Computed values

* NbRuRhPt (space group Pmmm): r²SCAN mean interband ε2 from 800 to 2500 nm 36
* NiPd2Se4 (space group C2/m): r²SCAN plasma frequency 3.88 eV, rms Fermi velocity 4.75 ×10⁵ m/s, resistivity times mean free path 16.7 ×10⁻¹⁶ Ω m², lowest plasma frequency 3.39 eV, highest plasma frequency 4.67 eV, resistivity times mean free path along best axis 12.0 ×10⁻¹⁶ Ω m²
* K3Ta2AsSe11 (space group Cc): r2SCAN+rVV10 distance to the next valence band 0.00 eV
* Sr4ZnSi3 (space group Pmm2): r²SCAN colour CIELAB (L*) 69, colour CIELAB (a*) -2, colour CIELAB (b*) 0.00, colour CIELAB (C*) 2
* TiTa5Pt2 (space group P-4m2): r²SCAN nearest neighbours (Ti–Ta) 2.55 Å, nearest neighbours (Ta–Ta) 2.58 Å, nearest neighbours (Ta–Pt) 2.83 Å
* Na3Cr2SbTe6 (space group C2/m): r2SCAN+rVV10 band centre from the valence band top (filled shells, Te 5s) -11.19 eV, electrons per atom (filled shells, Te 5p) 4.7, band centre from the valence band top (filled shells, Te 5p) -2.68 eV
* Ti6Sn2P (space group P-62m): r²SCAN mean Bader charge (Ti) 0.99 e, mean Bader charge (Sn) -1.74 e, mean Bader charge (P) -2.46 e
* CaCoPtGe2 (space group I-4m2): r²SCAN net magnetic moment 0.00 μB/atom
* Na2CaAsF (space group P4/mmm): r²SCAN distance to the next valence band 0.00 eV
* RhZnSn4 (space group I4/mcm): r²SCAN states at Fermi level with spin-orbit coupling 0.51 per eV per atom
* Sr2Rh12Sn7 (space group P-6): r²SCAN (remark: metallic, and in good metals electrons carry most of the heat) bulk over shear modulus 6.15, longitudinal sound speed 4.22 km/s, transverse sound speed 1.54 km/s, mean sound speed 1.75 km/s, Debye temperature 197 K, minimum lattice thermal conductivity 0.58 W/(m K)
* Ni2RhSb (space group C2/m): r²SCAN net magnetic moment 0.00 μB/atom
* ZrTiZn6 (space group P-6m2): r²SCAN formation energy -0.25 eV/atom
* SnTc2F8 (space group C2/m): r2SCAN+rVV10 distance to the next valence band of its spin 0.01 eV
* Sr2ThH8 (space group Immm): r²SCAN hole mass (along a) 0.35 m_e, hole mass (along b) 0.80 m_e, hole mass (along c) 2.1 m_e
* NbFe4Ga (space group F-43m): r²SCAN calculated band gap 0.00 eV
* LaZn2Ga2 (space group P4/nmm): r²SCAN volume 19.5 Å³/atom
* BaPdCu (space group P-6m2): r²SCAN volume 25.1 Å³/atom
* NiCu2Al4 (space group I4/mmm): r²SCAN mean Bader basin volume (Ni) 21.3 Å³, mean Bader basin volume (Cu) 20.5 Å³, mean Bader basin volume (Al) 8.6 Å³
* Ca3CuGe3 (space group C2/m): r²SCAN electrons per atom (filled shells, Cu 3d) 9.8, band centre from the Fermi level (filled shells, Cu 3d) -3.02 eV, electrons per atom (filled shells, Ge 4s) 1.6, band centre from the Fermi level (filled shells, Ge 4s) -8.37 eV, electrons per atom (filled shells, Ge 4p) 3.7, band centre from the Fermi level (filled shells, Ge 4p) -2.25 eV
* Sc2IrGa2 (space group P4/mbm): r²SCAN permittivity at 633 nm (ε1) 8.6, permittivity at 633 nm (ε2) 13
* Cs2Al2O3F2 (space group C2/m): HSE06 calculated band gap 6.00 eV
* Ti8In4CN3 (space group P-3m1): r²SCAN shear modulus 94.4 GPa, Young's modulus 232 GPa, Poisson ratio 0.23, density 6.41 g/cm³, hydrostatic bulk modulus 144 GPa, universal anisotropy index 0.08
* Hf3Mo2Ag (space group P4/mmm): r²SCAN interband ε2 (0.5 eV) 98, interband ε2 (0.75 eV) 65, interband ε2 (1 eV) 42, interband ε2 (1.25 eV) 31, interband ε2 (1.5 eV) 22, interband ε2 (2 eV) 12